Simulation summary

Q: What does LDA give for K2Te (Fm-3m) (+1% biaxial strain in the (110) plane)?
A: The calculated band gap is 1.86 eV.

In the lab, Os4LaP12 (Im-3) shows a band gap of 0 eV (filled skutterudite, a metal, no gap).
Task: estimate the AM05 result for skutterudite Os4LaP12.
Answer: calculated band gap 0.00 eV

Task: estimate the HSE result for TaSbO5 (I4mm).
Answer: calculated band gap 3.71 eV

In experiments on GaAs (phase not stated), the band gap is 1.42 eV (crystalline material).
Q: What does r2SCAN+D3(BJ) give for wurtzite GaAs (P63mc)?
A: The calculated band gap is 0.96 eV.

Task: estimate the PBE0 result for ordered Al0.5In0.5GaO3 (R3, no. 146).
Answer: calculated band gap 5.17 eV

Experiment gives BeTe (F-43m) a band gap of 2.8 eV.
Q: What does HSE06@PBE give for wurtzite beryllium telluride?
A: The calculated band gap is 2.89 eV.

Task: estimate the rSCAN result for ordered AlP0.25As0.75 (P-43m, no. 215).
Answer: calculated band gap 1.69 eV

Task: estimate the vdW-DF-cx result for Sb3GaP4 (Cm, no. 8) (cell parameters taken from In3GaP4).
Answer: calculated band gap 0.00 eV